compound  space group  functional  result
orthorhombic Cs5Au2OI  Immm  r2SCAN+rVV10  average volume of cesium atoms by Bader partitioning 38.5 Å³; average volume of gold atoms by Bader partitioning 49.9 Å³; average volume of oxygen atoms by Bader partitioning 18.2 Å³; average volume of iodine atoms by Bader partitioning 62.1 Å³
monoclinic TaIrTe4  Cm  r2SCAN+rVV10  average volume of iridium atoms by Bader partitioning 19.4 Å³; average volume of tantalum atoms by Bader partitioning 14.7 Å³; average volume of tellurium atoms by Bader partitioning 31.7 Å³
orthorhombic Ca2Ag4Zn5  Fmmm  DFT-r2SCAN  average volume of calcium atoms by Bader partitioning 14.8 Å³; average volume of silver atoms by Bader partitioning 22.9 Å³; average volume of zinc atoms by Bader partitioning 18.7 Å³
monoclinic Mg3NiSi3  C2/m  DFT-r2SCAN  average volume of magnesium atoms by Bader partitioning 6.2 Å³; average volume of nickel atoms by Bader partitioning 18.2 Å³; average volume of silicon atoms by Bader partitioning 26.4 Å³
orthorhombic Ba2MgIn3  Fmmm  DFT-r2SCAN  average volume of barium atoms by Bader partitioning 30.6 Å³; average volume of magnesium atoms by Bader partitioning 15.5 Å³; average volume of indium atoms by Bader partitioning 43.1 Å³
cubic La6Mg23Te  Fm-3m  DFT-r2SCAN  average volume of lanthanum atoms by Bader partitioning 29.9 Å³; average volume of magnesium atoms by Bader partitioning 24.9 Å³; average volume of tellurium atoms by Bader partitioning 40.8 Å³
orthorhombic ZnSiAsP  I2_12_12_1  DFT-r2SCAN  average volume of zinc atoms by Bader partitioning 14.9 Å³; average volume of silicon atoms by Bader partitioning 10.9 Å³; average volume of arsenic atoms by Bader partitioning 27.9 Å³; average volume of phosphorus atoms by Bader partitioning 27.0 Å³
monoclinic NiCu2  Cm  DFT-r2SCAN  average volume of nickel atoms by Bader partitioning 11.2 Å³; average volume of copper atoms by Bader partitioning 11.0 Å³
In2Se3  C2/m  r2SCAN+rVV10  average volume of indium atoms by Bader partitioning 20.6 Å³; average volume of selenium atoms by Bader partitioning 33.8 Å³
hexagonal YbIF  P-62m  r2SCAN+rVV10  average volume of ytterbium atoms by Bader partitioning 19.8 Å³; average volume of iodine atoms by Bader partitioning 54.9 Å³; average volume of fluorine atoms by Bader partitioning 18.6 Å³
monoclinic Ag3Sn4  C2/m  DFT-r2SCAN  average volume of silver atoms by Bader partitioning 21.0 Å³; average volume of tin atoms by Bader partitioning 26.4 Å³
SrCaIrZn  R3m  r2SCAN+rVV10  average volume of strontium atoms by Bader partitioning 29.2 Å³; average volume of calcium atoms by Bader partitioning 29.2 Å³; average volume of iridium atoms by Bader partitioning 40.2 Å³; average volume of zinc atoms by Bader partitioning 20.5 Å³
monoclinic CeCuTeS  P2_1/c  DFT-r2SCAN  average volume of cerium atoms by Bader partitioning 20.6 Å³; average volume of copper atoms by Bader partitioning 14.4 Å³; average volume of tellurium atoms by Bader partitioning 33.3 Å³; average volume of sulfur atoms by Bader partitioning 24.7 Å³
YScMgAg  P4mm  DFT-r2SCAN  average volume of yttrium atoms by Bader partitioning 20.0 Å³; average volume of scandium atoms by Bader partitioning 15.1 Å³; average volume of magnesium atoms by Bader partitioning 25.2 Å³; average volume of silver atoms by Bader partitioning 33.8 Å³
Ta2Mn3Ge  P63/mmc  DFT-r2SCAN  average volume of tantalum atoms by Bader partitioning 15.5 Å³; average volume of manganese atoms by Bader partitioning 12.3 Å³; average volume of germanium atoms by Bader partitioning 15.8 Å³
monoclinic K2PbPuSe4  P2/m  r2SCAN+rVV10  average volume of potassium atoms by Bader partitioning 21.8 Å³; average volume of lead atoms by Bader partitioning 25.8 Å³; average volume of plutonium atoms by Bader partitioning 20.7 Å³; average volume of selenium atoms by Bader partitioning 38.1 Å³
tetragonal Zr2NbGe2  P4/mbm  DFT-r2SCAN  average volume of zirconium atoms by Bader partitioning 15.1 Å³; average volume of niobium atoms by Bader partitioning 20.0 Å³; average volume of germanium atoms by Bader partitioning 21.1 Å³
orthorhombic CaAl2S4  Pnma  DFT-r2SCAN  average volume of calcium atoms by Bader partitioning 13.6 Å³; average volume of aluminum atoms by Bader partitioning 5.1 Å³; average volume of sulfur atoms by Bader partitioning 31.8 Å³
rhombohedral CuIn4SbS8  R3m  DFT-r2SCAN  average volume of copper atoms by Bader partitioning 15.6 Å³; average volume of indium atoms by Bader partitioning 16.2 Å³; average volume of antimony atoms by Bader partitioning 19.3 Å³; average volume of sulfur atoms by Bader partitioning 27.1 Å³
trigonal Sc2Ag3Zn4  P-3m1  DFT-r2SCAN  average volume of scandium atoms by Bader partitioning 11.5 Å³; average volume of silver atoms by Bader partitioning 20.2 Å³; average volume of zinc atoms by Bader partitioning 16.5 Å³
orthorhombic Zr4Al11Ge  Pmmm  DFT-r2SCAN  average volume of zirconium atoms by Bader partitioning 16.3 Å³; average volume of aluminum atoms by Bader partitioning 17.0 Å³; average volume of germanium atoms by Bader partitioning 23.0 Å³
orthorhombic Sc7Au3N2  Cmmm  DFT-r2SCAN  average volume of scandium atoms by Bader partitioning 11.0 Å³; average volume of gold atoms by Bader partitioning 33.5 Å³; average volume of nitrogen atoms by Bader partitioning 13.7 Å³
MoP5O15  P21/m  r2SCAN+U+rVV10  average volume of molybdenum atoms by Bader partitioning 10.6 Å³; average volume of phosphorus atoms by Bader partitioning 2.9 Å³; average volume of oxygen atoms by Bader partitioning 16.9 Å³
hexagonal Ti6MnAs2  P-62m  DFT-r2SCAN  average volume of titanium atoms by Bader partitioning 12.1 Å³; average volume of manganese atoms by Bader partitioning 22.0 Å³; average volume of arsenic atoms by Bader partitioning 23.8 Å³
monoclinic C6H2Cl4  P2_1/c  r2SCAN+rVV10  average volume of carbon atoms by Bader partitioning 9.6 Å³; average volume of hydrogen atoms by Bader partitioning 6.2 Å³; average volume of chlorine atoms by Bader partitioning 28.3 Å³
LiAg2InCl6  R3  DFT-r2SCAN  average volume of lithium atoms by Bader partitioning 3.9 Å³; average volume of silver atoms by Bader partitioning 20.9 Å³; average volume of indium atoms by Bader partitioning 13.6 Å³; average volume of chlorine atoms by Bader partitioning 28.0 Å³
C8H24As6BiN2RbS12  R-3  r2SCAN+rVV10  average volume of sulfur atoms by Bader partitioning 30.0 Å³
monoclinic AgHgPuO5  C2/c  DFT-r2SCAN  average volume of silver atoms by Bader partitioning 19.4 Å³; average volume of mercury atoms by Bader partitioning 24.7 Å³; average volume of plutonium atoms by Bader partitioning 13.3 Å³; average volume of oxygen atoms by Bader partitioning 14.5 Å³
orthorhombic Y2PtAuAl4  Amm2  DFT-r2SCAN  average volume of yttrium atoms by Bader partitioning 15.7 Å³; average volume of platinum atoms by Bader partitioning 35.8 Å³; average volume of gold atoms by Bader partitioning 34.3 Å³; average volume of aluminum atoms by Bader partitioning 12.8 Å³
orthorhombic NdCoSi2  Cmcm  DFT-r2SCAN  average volume of neodymium atoms by Bader partitioning 18.6 Å³; average volume of cobalt atoms by Bader partitioning 14.6 Å³; average volume of silicon atoms by Bader partitioning 17.7 Å³
FrPaZrTe5  Pmma  r2SCAN+rVV10  average volume of francium atoms by Bader partitioning 41.5 Å³; average volume of protactinium atoms by Bader partitioning 22.1 Å³; average volume of zirconium atoms by Bader partitioning 15.1 Å³; average volume of tellurium atoms by Bader partitioning 40.5 Å³
tetragonal ZrPd7Al2  I4/mmm  DFT-r2SCAN  average volume of zirconium atoms by Bader partitioning 12.6 Å³; average volume of palladium atoms by Bader partitioning 19.5 Å³; average volume of aluminum atoms by Bader partitioning 5.7 Å³